compound; symmetry; case; functional; remark; result
diamond-cubic germanium; -; F interstitial complexed with a F interstitial, at the measured lattice, charge 0, C2h symmetry, local vibrational mode: the 2nd highest of 4, shared by the defect's F and F; DFT (r2SCAN); the cell may be too small; "share of the mode's kinetic energy (on the other of the defect's two F) 0.42; share of the mode's kinetic energy (on one of the defect's two F) 0.42; share of the mode's kinetic energy (on a Ge 1.96 Å from the defect's F, the higher in share of 2 such) 0.05; share of the mode's kinetic energy (on a Ge 1.96 Å from the defect's F, the lower in share of 2 such) 0.05; angle of the motion from a ⟨111⟩ direction (for the other of the defect's two F) 3 degrees"
zinc-blende InP; F-43m; interstitial P, charge +1, Cs symmetry, local vibrational mode: the 2nd highest of 7 found about its light atoms; DFT (r2SCAN); -; "share of the mode's kinetic energy (on a P 2.23 Å from the defect's P, the higher in share of 2 such) 0.31; share of the mode's kinetic energy (on a P 2.23 Å from the defect's P, the lower in share of 2 such) 0.30; share of the mode's kinetic energy (on the defect's P) 0.29; share of the mode's kinetic energy (on an In 2.44 Å from the defect's P) 0.03; angle of the motion from a ⟨111⟩ direction (for the defect's P) 16 degrees"
zinc-blende gallium antimonide; -; Sb monovacancy complexed with Be at the Ga position, charge 0, Cs symmetry, local vibrational mode: the highest of 3; DFT (r2SCAN); -; "share of the mode's kinetic energy (on the defect's Be) 0.95; share of the mode's kinetic energy (on a Sb 2.42 Å from the defect's Be, the higher in share of 2 such) 0.02; share of the mode's kinetic energy (on a Sb 2.42 Å from the defect's Be, the lower in share of 2 such) 0.02; angle of the motion from a ⟨110⟩ direction (for the defect's Be) 4 degrees"
zinc-blende SiGe; F-43m; O interstitial complexed with Sb at the Si position, an ordered alloy, charge -1, Cs symmetry, local vibrational mode: the 3rd highest of 8, mostly of atoms other than the defect's O; DFT (r2SCAN); -; "share of the mode's kinetic energy (on a Si 1.75 Å from the defect's O, the higher in share of 2 such) 0.39; share of the mode's kinetic energy (on a Si 1.75 Å from the defect's O, the lower in share of 2 such) 0.38; share of the mode's kinetic energy (on a nearby Ge) 0.09"
zinc-blende GaAs; F-43m; Be on Ga's site next to a vacancy of As, charge +2, C3v symmetry, local vibrational mode: the 2nd highest of 2; DFT (r2SCAN); -; "share of the mode's kinetic energy (on the defect's Be) 0.89; share of the mode's kinetic energy (on an As 2.21 Å from the defect's Be, the highest in share of 3 such) 0.02; share of the mode's kinetic energy (on an As 2.21 Å from the defect's Be, the 2nd highest in share of 3 such) 0.02; share of the mode's kinetic energy (on an As 2.21 Å from the defect's Be, the 3rd highest in share of 3 such) 0.02; angle of the motion from a ⟨111⟩ direction (for the defect's Be) 0 degrees"
silicon-I; -; substitutional S complexed with substitutional Pt, charge -2, C1 symmetry, local vibrational mode: the 2nd highest of 2, mostly of atoms other than the defect's S; DFT (r2SCAN); less sure, as it changed much in a smaller cell; "share of the mode's kinetic energy (on a Si 2.11 Å from the defect's S) 0.27; share of the mode's kinetic energy (on a Si 2.10 Å from the defect's S) 0.18; share of the mode's kinetic energy (on a nearby Si, the higher in share of 2 such) 0.15; share of the mode's kinetic energy (on the defect's S) 0.09; share of the mode's kinetic energy (on a nearby Si, the lower in share of 2 such) 0.07"
HZO; Pc; Y at the Hf position complexed with N at the O position, polar orthorhombic phase, Hf and Zr in alternate (001) planes, charge +2, at a 3-fold site of O, C1 symmetry, local vibrational mode: the only one; DFT (r2SCAN); -; "share of the mode's kinetic energy (on the defect's N) 0.65; share of the mode's kinetic energy (on an O 1.46 Å from the defect's N) 0.20; share of the mode's kinetic energy (on an O 1.47 Å from the defect's N) 0.13"
ferroelectric orthorhombic hafnia; -; Si at the Hf position complexed with Si at the Hf position, charge -2, C1 symmetry, local vibrational mode: the 2nd highest of 7; DFT (r2SCAN); -; "share of the mode's kinetic energy (on an O 1.64 Å from the defect's Si) 0.38; share of the mode's kinetic energy (on an O 1.63 Å from the defect's Si) 0.19; share of the mode's kinetic energy (on the defect's Si with the longer distance to its nearest O) 0.16; share of the mode's kinetic energy (on the defect's Si with the shorter distance to its nearest O) 0.09; share of the mode's kinetic energy (on an O 1.69 Å from the defect's Si) 0.05; share of the mode's kinetic energy (on an O 1.68 Å from the defect's Si) 0.03"
4H-silicon carbide; -; C monovacancy complexed with Al at the Si position, 4H polytype, charge -2, Cs symmetry, local vibrational mode: the highest of 3, mostly of atoms other than the defect's Al, in a phonon gap; DFT (r2SCAN); -; "share of the mode's kinetic energy (on a C 2.05 Å from the defect's Al, the higher in share of 2 such) 0.22; share of the mode's kinetic energy (on a nearby C, the higher in share of 2 such) 0.14; share of the mode's kinetic energy (on a C 2.10 Å from the defect's Al) 0.09; share of the mode's kinetic energy (on a nearby C, the lower in share of 2 such) 0.06; share of the mode's kinetic energy (on a C 2.05 Å from the defect's Al, the lower in share of 2 such) 0.05"
cubic diamond (carbon); -; H interstitial complexed with substitutional Mg, charge -1, Cs symmetry, local vibrational mode: the 2nd highest of 4, mostly of atoms other than the defect's H and Mg; DFT (r2SCAN); may depend on the cell's size and k-points; "share of the mode's kinetic energy (on a C 1.78 Å from the defect's Mg, the higher in share of 2 such) 0.23; share of the mode's kinetic energy (on a C 1.78 Å from the defect's Mg, the lower in share of 2 such) 0.23; share of the mode's kinetic energy (on a nearby C, the higher in share of 2 such) 0.13; share of the mode's kinetic energy (on a nearby C, the lower in share of 2 such) 0.13"
wurtzite gallium nitride; P63mc; Be interstitial complexed with Cd at the Ga position, charge +1, C1 but nearly Cs symmetry, local vibrational mode: the 7th highest of 7, in a phonon gap; DFT (r2SCAN); -; "share of the mode's kinetic energy (on an N 1.60 Å from the defect's Be) 0.38; share of the mode's kinetic energy (on the defect's Be) 0.20; share of the mode's kinetic energy (on an N 1.67 Å from the defect's Be) 0.12; share of the mode's kinetic energy (on an N 1.68 Å from the defect's Be) 0.10; share of the mode's kinetic energy (on a Ga 2.21 Å from the defect's Be) 0.04; share of the mode's kinetic energy (on a Ga 2.29 Å from the defect's Be, the higher in share of 2 such) 0.04"
zinc-blende gallium phosphide; -; P self-interstitial, charge -1, C2 symmetry, local vibrational mode: the 3rd highest of 4 found about its light atoms, in a phonon gap; DFT (r2SCAN); -; "share of the mode's kinetic energy (on a P 2.12 Å from the defect's P) 0.28; share of the mode's kinetic energy (on the defect's P) 0.25; share of the mode's kinetic energy (on a nearby Ga, the higher in share of 2 such) 0.10; share of the mode's kinetic energy (on a Ga 2.29 Å from the defect's P) 0.09; share of the mode's kinetic energy (on a nearby Ga, the lower in share of 2 such) 0.06; share of the mode's kinetic energy (on a Ga 2.24 Å from the defect's P) 0.05"